With DFT-HSE06, we obtain for a substitutional C impurity at the O site in HfO2 (space group Pca2_1) (on O bonded to 4 Hf at 2.18 Å on average, magnetization 1 μB per cell at charge -1 and 0 μB per cell at charge -2) (remark: such values missed their lab check) a photoluminescence linewidth at 0 K for recombination of a conduction-band electron with the defect in charge state -1 of 0.50 eV and an emission bandwidth at 0 K for hole capture by a center of charge -2 of 0.48 eV.
With HISS, we obtain for a Mg–B defect pair (Mg(Si)–B(Si)) in 4H-SiC (space group P6_3mc) (both on k sites of Si, spin moment 2 μB in charge state -1 and 1 μB in charge state -2) (remark: the spin is unsure; such values missed their lab check) a photoluminescence linewidth at 0 K for recombination of a conduction-band electron with the defect in charge state -1 of 0.46 eV and an emission bandwidth at 0 K for hole capture by a center of charge -2 of 0.40 eV.
With DD-r2SCAN, we obtain for a F–Se defect pair (F(i)–Se(Si)) in diamond cubic Si (overall spin moment 0 μB when the defect charge is +1, 1 μB when it is 0) (remark: it has rearranged away from the named sites; such values missed their lab check) a photoluminescence linewidth at 0 K for recombination of a conduction-band electron with the defect in charge state +1 of 0.02 eV and an emission bandwidth at 0 K for hole capture by a center of charge 0 of 0.03 eV.
Calculations on a substitutional Ir impurity at the Ga site in β-Ga2O3 (on Ga bonded to 6 O at 2.00 Å on average, magnetization 1 μB per cell at charge +1 and 0 μB per cell at charge 0) with DFT-HSE06 (remark: the host also self-traps holes; such values missed their lab check) yield an emission bandwidth at 0 K for hole capture by a center of charge 0 of 0.52 eV.
Calculations on As on C's site next to a vacancy of C in C (space group Fd-3m) (net spin 1 μB at charge 0 and 0 μB at charge -1) with DD-r2SCAN (remark: such values missed their lab check) yield a photoluminescence linewidth at 0 K for recombination of a conduction-band electron with the defect in charge state 0 of 0.23 eV and an emission bandwidth at 0 K for hole capture by a center of charge -1 of 0.22 eV.